r2SCAN, at 300 K with vibrations run on chromium nickel antimonide CrNiSb2 (P-3m1) finished: volume at 300 K with vibrations by r2SCAN = 19.47 Å³ per atom
r2SCAN run on RuIn3 intermetallic (P42/mnm) finished: density = 8.22 g/cm³, energy above competing phases = -241 meV/atom, cohesive energy = 3.62 eV/atom
HSE06 run on F24IIn4KP4 (I4) finished: calculated least direct gap = 4.76 eV
HSE06 run on Dy3FO4 (R-3m) (remark: 4f levels left out) finished: calculated band gap = 5.91 eV
r2SCAN run on MnCo6Ni (Fm-3m) finished: volume = 11.2 Å³ per atom
Boltzmann equation in r2SCAN run on silver gallium oxide AgGaO2 (Pna21) finished: share of the lattice thermal conductivity that is tunnelling between modes at 300 K by the Boltzmann equation in r2SCAN = 37.54 %, ratio of the best direction's lattice thermal conductivity to the worst's at 300 K by the Boltzmann equation in r2SCAN = 1.38, lattice thermal conductivity in its worst direction at 300 K by the Boltzmann equation in r2SCAN = 0.75 W/(m K), mean width of the phonons, as a share of their frequency, at 300 K by the Boltzmann equation in r2SCAN = 6.76 %, mean lattice thermal conductivity at 300 K by the Boltzmann equation in r2SCAN = 0.89 W/(m K)
r2SCAN run on calcium yttrium carbide Ca3Y2C10 (C2/m) finished: energy above competing phases = 76 meV/atom, states at Fermi level = 0.14 per eV per atom
HSE06 run on Cs7Cu7O16 (C2/m), temperature: 300 finished: lattice thermal conductivity along c at 300 K by the Boltzmann equation in HSE06 = 0.53 W/(m K)
r2SCAN+rVV10 run on TmAgSn intermetallic (F-43m) finished: volume = 24.0 Å³ per atom
Boltzmann equation in PET-OMat, on a structure that the potential relaxed and DFT didn't run on indium vanadium oxide InV7O18 (R32), temperature: 300 finished: mean width of the phonons, as a share of their frequency, at 300 K by the Boltzmann equation in a learned potential = 5.99 %, share of the lattice thermal conductivity that is tunnelling between modes at 300 K by the Boltzmann equation in a learned potential = 29.88 %, share of the heat-carrying phonons' scattering that is by four-phonon collisions at 300 K by the Boltzmann equation in a learned potential = 36.4 %, free path beyond which half of the heat is carried at 300 K by the Boltzmann equation in a learned potential = 6.3 nm
r2SCAN+rVV10 run on Li2MgCdBi2 intermetallic (P-4m2) finished: formation energy = -0.42 eV per atom
r2SCAN+rVV10 run on HfIrPtSb2Sc (Pmm2) finished: density = 11.32 g/cm³, energy above competing phases = 4 meV/atom, cohesive energy = 6.19 eV/atom
r2SCAN run on silver indium aluminum oxide Ag2InAlO4 (P-3m1) finished: lattice thermal conductivity in its best direction at 300 K by the Boltzmann equation in r2SCAN = 18.08 W/(m K)
r2SCAN run on WMoB8 (P-6m2), (10-11) surface finished: surface energy = 3.01 J/m²
r2SCAN run on HfZrCu intermetallic (P4/nmm) finished: net magnetic moment = 0.00 μB per atom
r2SCAN+rVV10 run on rubidium radium palladium telluride Rb2Ra5Pd2Te2 (P-3m1) finished: volume = 53.2 Å³ per atom
HSE06 run on ordered Rb0.5K0.5Te (Pbam) finished: calculated least direct gap = 0.89 eV, calculated band gap with spin-orbit coupling = 0.76 eV
HSE06 run on BaGa3Ge15In5Sr3 (R3) finished: calculated band gap = 0.64 eV
r2SCAN+rVV10 run on silver gold niobium telluride AgAu2NbTe4 (P-42m) finished: formation energy = -0.25 eV per atom
PBEsol run on Nb2SnB (P63/mmc) finished: resistivity at 300 K = 18.7 μΩ cm
r2SCAN+rVV10 run on barium platinum hydride BaPtH3 (I4/mmm) finished: shear modulus = 22.5 GPa, Young's modulus = 59 GPa
r2SCAN run on Zn2GeS4 (I-42m) finished: bulk modulus = 47 GPa
r2SCAN run on monoclinic LaTaO4 (P21/c) finished: net magnetic moment = 0.00 μB per atom
Boltzmann equation in the hybrid HSE06 run on gallium rhodium oxide GaRhO3 (P63/mmc), temperature: 300 finished: mean lattice thermal conductivity in HSE06 at 300 K = 66.5 W/(m K), lattice thermal conductivity in its worst direction at 300 K by the Boltzmann equation in HSE06 = 31.88 W/(m K), ratio of the best direction's lattice thermal conductivity to the worst's at 300 K by the Boltzmann equation in HSE06 = 2.63, mean width of the phonons, as a share of their frequency, at 300 K by the Boltzmann equation in HSE06 = 0.55 %, share of the lattice thermal conductivity that is tunnelling between modes at 300 K by the Boltzmann equation in HSE06 = 0.33 %